First-principles data

* C2H4 on unpassivated InP(110), molecular adsorption, coverage 0.68 nm⁻²: r²SCAN+rVV10 (remark: this method missed its lab check) E_slab+ads − E_slab − E_ads,free -0.60 eV
* O3 on a TiN(111) slab whose next N layer is fully exchanged for O, molecular adsorption, coverage 1.08 nm⁻²: r²SCAN+rVV10 (remark: not checked against measurements; an idealized termination; at best metastable, as a reacted form is lower in r2SCAN+rVV10; a bond of the surface opens) E_slab+ads − E_slab − E_ads,free -3.59 eV
* SiH3Cl adsorbed on bare α-Al2O3(0001), coverage 0.73 per nm², intact: ωB97M-V//r²SCAN+rVV10 (remark: not checked against measurements; partly dissociated, with a bond stretched by over 18%; at best metastable, as a reacted form is lower in r2SCAN+rVV10; a bond of the surface opens) E_slab+ads − E_slab − E_ads,free -1.59 eV
* HfF4 on clean monoclinic WO3(001), molecular adsorption, coverage 0.92 nm⁻²: RPBE-D3//r²SCAN+rVV10 (remark: not checked against measurements; partly dissociated, with a bond stretched by over 18%) E_slab+ads − E_slab − E_ads,free -0.05 eV
* MeSH adsorbed on bare anatase TiO2(101), molecular adsorption, coverage 0.86 nm⁻²: ωB97M-V//r²SCAN+rVV10 (remark: not checked against measurements) E_slab+ads − E_slab − E_ads,free -0.94 eV
* MoF6 adsorbed on the silicon-terminated (112) face of tetragonal MoSi2 already covered with 7.3 hydrogen atoms per square nanometer, in-plane cell area 1.24 nm²: RPBE//rev-vdW-DF2 (remark: the same calculation in rev-vdW-DF2 missed its lab check on clean surfaces; the surface itself rearranges; the layer rearranges into a higher form than its reference, and a lower one may exist; a ligand has nearly left the adsorbed molecule) chemisorption or physisorption energy (negative if bound) -0.90 eV, change in E_ads with respect to the pristine surface (positive = less strongly bound) 1.02 eV
* AlMe3 adsorbed on bare β-Si3N4(0001), molecular adsorption, coverage 0.67 nm⁻²: HSE06-D3//r²SCAN+rVV10 (remark: not checked against measurements; counts from the monomer, though the vapour can be largely dimers; the surface is metastable, as it has a lower form; at best metastable, as a reacted form is lower in r2SCAN+rVV10) E_slab+ads − E_slab − E_ads,free -3.17 eV
* Si2H6(ads) on F-precovered Mo(110) with an F areal density of 7.1 × 10^14 cm⁻², in-plane cell area 1.12 nm²: RPBE//rev-vdW-DF2 (remark: the same calculation in rev-vdW-DF2 missed its lab check on clean surfaces; the layer rearranges into a higher form than its reference, and a lower one may exist; an adsorbate has partly split; an adsorbed state may be short-lived; it may split as it lands) chemisorption or physisorption energy (negative if bound) -1.13 eV
* aniline adsorbed on amorphous HfO2 with 6.7 OH per nm², molecular adsorption, coverage 0.84 nm⁻²: r²SCAN+rVV10 (remark: not checked against measurements; one small patch, and a learned potential made the glass) E_slab+ads − E_slab − E_ads,free -1.37 eV
* adsorbed SiH2Cl2 on the Ni/Si-terminated (111) surface of NiSi at a cyclopentadienyl precoverage of 1.9 nm⁻², in-plane cell area 1.54 nm²: rev-vdW-DF2 (remark: this method missed its lab check on clean surfaces; an adsorbed state may be short-lived) chemisorption or physisorption energy (negative if bound) -0.46 eV
* CH4 on NH2/OH/NH-terminated amorphous Si2N2O (1.7/3.4/3.4 groups per nm²), molecular adsorption, coverage 0.85 nm⁻²: r²SCAN+rVV10 (remark: not checked against measurements; one small patch, and a learned potential made the glass; the surface is metastable, as it has a lower form) E_slab+ads − E_slab − E_ads,free -0.20 eV
* SiCl4 adsorbed on bare In0.5Ga0.5As(110), coverage 0.69 per nm², intact: RPA+rSE@PBEsol//r²SCAN+rVV10 (remark: not checked against measurements; the alloy is an ordered stand-in; at best metastable, as a reacted form is lower in r2SCAN+rVV10) E_slab+ads − E_slab − E_ads,free -0.48 eV
* N2 adsorbed on Si(100)-(2×1), with one H on each dimer atom, coverage 0.85 per nm², intact: r²SCAN+rVV10 (remark: not checked against measurements) E_slab+ads − E_slab − E_ads,free -0.10 eV
* adsorbed Si2Cl6 on bare Ta(110), molecular adsorption, coverage 0.81 nm⁻²: r²SCAN+rVV10 (remark: this method missed its lab check; at best metastable, as a reacted form is lower in r2SCAN+rVV10) E_slab+ads − E_slab − E_ads,free -0.61 eV
* RhI3 adsorbed on Rh(111): optB88-vdW//rev-vdW-DF2 (remark: the same calculation in rev-vdW-DF2 missed its lab check) chemisorption or physisorption energy (negative if bound) -6.37 eV, formation energy E_f with respect to solid rhodium and gaseous HI and H2 -5.48 eV
* adsorbed IrF5 on the Si-terminated (011) facet of IrSi (axes chosen so that b < a < c): rev-vdW-DF2 (remark: this method missed its lab check; some starts fell apart, so it may be short-lived) chemisorption or physisorption energy (negative if bound) -5.73 eV, formation energy E_f with respect to solid iridium and gaseous HF and H2 0.59 eV